First-principles data

Formula	Symmetry	System	Method	Computed E_g [eV]	observed
orthorhombic zirconium diselenide	Pca21, No. 29	(1 0 0) slab, 6.7 Å thick layer	HSE06@PBE	1.8	bulk ZrSe2 (1T, P-3m1): band gap = 1.1 eV
SrCaRuH6	F-43m	-	HSE06	3.8	-
tetragonal NbAu2	I4/mmm, No. 139	(0 0 1) slab, 6.0 Å thick layer	r²SCAN+SOC	0.0	-
monoclinic Rh3Co3Al2	Pm, No. 6	-	HSE06	0.0	-
orthorhombic La3FeC3	Cmcm, No. 63	-	HSE06	0.0	-
tetragonal SrPt2GaAl	I-4m2, No. 119	(1 0 0) slab, 6.3 Å thick layer	HSE06	0.0	-
h-boron nitride	P63/mmc, No. 194	-	r²SCAN+rVV10	4.7	band gap = 6.4 eV (hexagonal, approximate)
Ti2Pt6CuAg3	Cm	-	HSE06	0.0	-